Crystal	System	Functional	Remark	Mean effective coordination number of Be	Mean bond length of Be [Å]	Mean Bader charge of Be [e]	Shortest distance from Be to O vacancy [Å]	Mean change in the bond vectors far from the dopants [Å]
a free-standing (110) film of 6 cation layers cut from rutile (P42/mnm) TiO2	2×1 cell, bare, doped with 1 Be for Ti and 1 O vacancy per 38 Å² cell, dopants in the outermost cation layer	r²SCAN+rVV10	not checked against measurements	3.7	1.629	1.74	2.90	0.01